Simulation summary

At the transition-state theory on ωB97M-V//r²SCAN+rVV10 level, the reaction N-H* + Hf(MeCp)2Me(OMe) → N-Hf(MeCp)2Me* + MeOH (Hf(MeCp)2Me(OMe) = methoxo(methyl)bis(methylcyclopentadienyl)hafnium) at a full inhibitor layer of acetic acid (bound by AcOH + NH2* → C2H3O2* + NH3; 4.3 per nm²), less one molecule per cell, on a-Si3N4 slab terminated by NH2 (4.3 nm⁻²) and NH (4.3 nm⁻²) (1.16 nm² cell, gas at 10 Pa) (remark: not checked against measurements; a spectator ligand has slipped on or left its metal; its edge-sharing tetrahedra may be unusually reactive; one patch of a glass that a learned potential made; the slab has a lower form; with estimated vibrations) shows a log10 of the site-normalized net reaction rate in s⁻¹ at 150 °C, with competing channels neglected of -20.8, a log10 of the site-normalized net reaction rate in s⁻¹ at 250 °C, with competing channels neglected of -17.8 and a log10 of the site-normalized net reaction rate in s⁻¹ at 350 °C, with competing channels neglected of -15.7.
At the transition-state theory on HSE06-D3(BJ)//r²SCAN+rVV10 level, the reaction O-H* + Mo(NMe2)4 → O-Mo(NMe2)3* + HNMe2 (Mo(NMe2)4 = tetrakis(dimethylamido)molybdenum) at a full inhibitor layer of (dimethylamino)trimethylsilane (bound by SiMe3(NMe2) + H* → SiC3H9* + C2H7N; 2.7 per nm²), less one molecule per cell, on a-Al2O3 with an OH site density of 7.2 sites/nm² (1.11 nm² cell, gas at 10 Pa) (remark: not checked against measurements; its electronic state is in doubt; one patch of a glass that a learned potential made; the slab has a lower form; with estimated vibrations) shows a log10 of the site-normalized net reaction rate in s⁻¹ at 150 °C, with competing channels neglected of -6.8, a log10 of the site-normalized net reaction rate in s⁻¹ at 250 °C, with competing channels neglected of -6.4 and a log10 of the site-normalized net reaction rate in s⁻¹ at 350 °C, with competing channels neglected of -6.1.
According to transition-state theory on r²SCAN+rVV10, the reaction AlMe3 → AlMe2* + Me* (AlMe3 = trimethylaluminium) at a full inhibitor layer of acetic acid (bound by AcOH → C2H3O2* + ½ H2; 6.7 per nm²), less one molecule per cell, on Cu(111) (clean surface) (1.48 nm² cell, gas at 10 Pa) (remark: not checked against measurements; from a constrained structure, not a true saddle; the inhibitors move aside, over an unknown barrier; the true top may be higher; with estimated vibrations) has a log10 of the site-normalized net reaction rate in s⁻¹ at 150 °C, with competing channels neglected of 3.1, a log10 of the site-normalized net reaction rate in s⁻¹ at 250 °C, with competing channels neglected of 3.7 and a log10 of the site-normalized net reaction rate in s⁻¹ at 350 °C, with competing channels neglected of 3.1.
According to transition-state theory on HSE06-D3(BJ)//r²SCAN+rVV10, the reaction SiH2Cl2 → SiH2Cl* + Cl* (opening one of the surface's Si-Ge bonds) on Cl-terminated Si0.5Ge0.5(100)-(2×1) (one Cl per dimer atom) (1.22 nm² cell, gas at 10 Pa) (remark: r2SCAN+rVV10 missed its lab check on sticking probabilities; a lower path may exist; one random arrangement of the alloy; the product can fall back, so it assumes a further step that takes 1 s; with estimated vibrations) has a log10 of the site-normalized net reaction rate in s⁻¹ at 150 °C, with competing channels neglected of -27.0, a log10 of the site-normalized net reaction rate in s⁻¹ at 250 °C, with competing channels neglected of -24.3, a log10 of the site-normalized net reaction rate in s⁻¹ at 350 °C, with competing channels neglected of -22.5 and a log10 of the site-normalized net reaction rate in s⁻¹ at 450 °C, with competing channels neglected of -21.2.
According to transition-state theory on r²SCAN+rVV10, the reaction OH* + imidazole → N2C3H3* + H2O on methylated amorphous SiO2 (a model of SiOCH), with 2.8 Si-CH3 and 1.4 OH per nm² (1.45 nm² cell, gas at 10 Pa) (remark: this method missed its lab check on sticking probabilities; one patch of a glass that a learned potential made; the slab may have a lower form) has a log10 of the site-normalized net reaction rate in s⁻¹ at 150 °C, with competing channels neglected of -15.8, a log10 of the site-normalized net reaction rate in s⁻¹ at 250 °C, with competing channels neglected of -12.8, a log10 of the site-normalized net reaction rate in s⁻¹ at 350 °C, with competing channels neglected of -10.8 and a log10 of the site-normalized net reaction rate in s⁻¹ at 450 °C, with competing channels neglected of -9.4.
According to transition-state theory on HSE06-D3(BJ)//r²SCAN+rVV10, the reaction O-H* + MoCp2H2 → O-MoH(C5H5)2* + H2 (MoCp2H2 = bis(cyclopentadienyl)dihydridomolybdenum) on amorphous WO3 with 4.1 OH per nm² (a model of tungsten's native oxide) (1.46 nm² cell, gas at 10 Pa) (remark: r2SCAN+rVV10 missed its lab check on sticking probabilities; an upper limit; from a constrained structure, not a true saddle; its electronic state is in doubt; one patch of a glass that a learned potential made; with estimated vibrations) has a log10 of the site-normalized net reaction rate in s⁻¹ at 150 °C, with competing channels neglected of -19.3, a log10 of the site-normalized net reaction rate in s⁻¹ at 250 °C, with competing channels neglected of -14.8, a log10 of the site-normalized net reaction rate in s⁻¹ at 350 °C, with competing channels neglected of -12.6 and a log10 of the site-normalized net reaction rate in s⁻¹ at 450 °C, with competing channels neglected of -11.0.
At the transition-state theory on r²SCAN+rVV10 level, the reaction O-H* + Hf(NMe2)4 → O-Hf(NMe2)3* + HNMe2 (Hf(NMe2)4 = tetrakis(dimethylamido)hafnium) at a full inhibitor layer of (diethylamino)trimethylsilane (bound by SiMe3(NEt2) + H* → SiC3H9* + C4H11N; 2.5 per nm²), less one molecule per cell, on a-HfO2 with an OH site density of 6.7 sites/nm² (1.19 nm² cell, gas at 10 Pa) (remark: not checked against measurements; from a constrained structure, not a true saddle; includes a rearrangement of the surface; one patch of a glass that a learned potential made; the top may be a constrained point on the way into the layer; with estimated vibrations) shows a log10 of the site-normalized net reaction rate in s⁻¹ at 150 °C, with competing channels neglected of 4.1, a log10 of the site-normalized net reaction rate in s⁻¹ at 250 °C, with competing channels neglected of 3.7 and a log10 of the site-normalized net reaction rate in s⁻¹ at 350 °C, with competing channels neglected of 2.8.
At the transition-state theory on r²SCAN+rVV10 level, the reaction [C2H5O]* + Mo(PhEt)2 → [C2H5O]Mo(PhEt)* + PhEt (Mo(PhEt)2 = bis(ethylbenzene)molybdenum) at a full inhibitor layer of ethanol (bound by EtOH → C2H5O* + ½ H2; 5.9 per nm²) on Mo(110) (clean surface) (1.54 nm² cell, gas at 10 Pa) (remark: not checked against measurements; from a constrained structure, not a true saddle; the final products' energy is unknown; with estimated vibrations) shows a log10 of the site-normalized net reaction rate in s⁻¹ at 150 °C, with competing channels neglected of -43.4, a log10 of the site-normalized net reaction rate in s⁻¹ at 250 °C, with competing channels neglected of -35.6 and a log10 of the site-normalized net reaction rate in s⁻¹ at 350 °C, with competing channels neglected of -30.2.